First-principles data

According to r2SCAN meta-GGA, a periodically ordered alloy containing 1 Bi_N per 8 N lattice sites in aluminum nitride AlN (P6₃mc, No. 186) (wurtzite-type, uncharged Al₈N₇Bi cell in space group P3m1, [0001] tensile loading with all other stresses relaxed to zero) has a true stress in tension at 1% strain of 3.22 GPa, a true stress in tension at 2.5% strain of 7.83 GPa, a true stress in tension at 5% strain of 14.6 GPa, a true stress in tension at 7.5% strain of 19.6 GPa, a true stress in tension at 8.8% strain of 20.7 GPa and a true stress in tension at 9.4% strain of 21.0 GPa.

At the r2SCAN meta-GGA level, an O atom (bonded to 1 In and 2 Zn; 3.38 Å from the defect) at an O vacancy (charge +2; the missing O was bonded to 1 In and 3 Zn; nearest metals Zn at 2.0 Å, Zn at 2.5 Å, In at 2.5 Å, Zn at 2.9 Å and Zn at 3.2 Å) in low-density non-crystalline InGaZnO₄ (mass density 4.75 g/cm³) (remark: not checked against measurements; a learned potential made the glass; without the cell's charged background, about 0.2 eV higher per unit of positive charge; with the core hole its sign may differ) shows an O 1s binding energy shift in the initial-state approximation, relative to the O mean in the pristine film of -0.23 eV and a ΔEB(O 1s, initial state) with respect to the same site in the defect-free cell of 0.01 eV.

At the HSE06 hybrid DFT level, a substitutional vanadium impurity at the Zr site in monoclinic ZrO₂ (P2₁/c, No. 14) (charge -2, spin 3/2, about C1 symmetry, nucleus: Zr with 7 O at 2.03 to 2.28 Å, 3.14 Å from the atom with the most spin) (remark: hardly checked against measurements for such a metal; the isotropic part is numerically unsure by about 3 MHz; the isotropic part lacks core polarization) shows an isotropic ⁹¹Zr HFCC of -1.70 MHz.

According to one-shot HSE06 on r2SCAN+rVV10 orbitals and geometries, a substrate-free HfO₂ film 8 cation layers thick, cut parallel to the (1̄01) plane of the monoclinic P21/c crystal (surface loading of 3 HCl for every 35 Å² of each face) (remark: not checked against measurements; some molecules are loosely bound and turn easily; sensitive to the arrangement of H; the k-mesh can miss a band edge) has an average electron affinity (EA) of the top and bottom surfaces of 3.70 eV.

At the HSE06 on r2SCAN+rVV10 geometries level, zinc blende AlN with Mg on 8.33% of the cation sites and Sn on 8.33% of the cation sites (stress-free, one quasi-random Al40Mg4Sn4N48 cell) (remark: not checked against measurements) shows an E − Ewz of 34.5 meV per formula unit.

At the RPBE//rev-vdW-DF2 level, Rh(CH₂CHCH₂)(CO)₂* + O* → Rh(CH₂CHCH)(CO)₂* + OH* on Rh(211) (7.5 O/nm² precoverage) (slab cell with a surface area of 1.07 nm²) (remark: the layer rearranges into a higher form than its reference, and a lower one may exist) shows an activation energy Ea (reference: reactants adsorbed separately) of 1.03 eV.

At the TASK level, the carbon interstitial (C_i) in the vicinity of the Al₂O₃–4H-SiC(0001) interface (4.4 Å deep in the 4H-SiC from interface 1, Si face (0001) in contact with Al₂O₃, bonds to 1 C + 2 Si in charge state +2, to 1 C + 3 Si in charge state -2) (remark: one site in one model; the same calculation in HSE06 missed its lab check) shows a trap energy ET − EV for the +2/+1 transition, with EV of 4H-SiC of 0.80 eV, a trap energy ET − EV for the +1/0 transition, with EV of 4H-SiC of 1.35 eV, a trap energy ET − EV for the 0/-1 transition, with EV of 4H-SiC of 2.02 eV and a trap energy ET − EV for the -1/-2 transition, with EV of 4H-SiC of 2.44 eV.

According to RPBE on r2SCAN geometries, an extra P atom in amorphous Ru70Ta30 (relaxed from the largest voids, mean over sites) (remark: not checked against measurements; a learned potential made the glass) has a dissolution energy relative to bulk P of -1.49 eV and a solution energy at the saddle point of the lowest-barrier hop, relative to bulk P of -0.42 eV.